At the rev-vdW-DF2 level, MoOCl₄* → MoOCl₃* + Cl* on Mo(321) precovered with 7.2 Cl/nm² (surface cell area 1.11 nm²) (remark: this method missed its lab check on clean surfaces' barriers; the saddle has no imaginary mode on a rigid slab; the layer rearranges into a higher form than its reference, and a lower one may exist; any barrier to entering the layer is left out) shows an ETS relative to the gas-phase reactant of -2.71 eV.